Computed values

Ag8Cd16Ga7AlS32 in Cm, (120) surface
functional: DFT-r2SCAN
surface energy σ: 0.45 J/m2

As1 Mg2 P3 Sn2 in C2, monoclinic
functional: derived from a search for surface states (r2SCAN+rVV10)
remark: may differ on a face or cut of like energy
fraction of the bulk semilocal band gap retained at the surface: 74 %

(111) η-carbide-type Ti3Cu3O surface
functional: DFT-r2SCAN
ΔE_CO* (r2SCAN): -2.452 eV

Hf1 N5 Ti5 in C2/m, monoclinic, dilute Ho dopant
functional: DFT-r2SCAN
E_sol(Ho): 0.27 eV
heat of solution of holmium at its solubility limit: 1.17 eV
volume change per Ho solute atom: 8.3 Å^3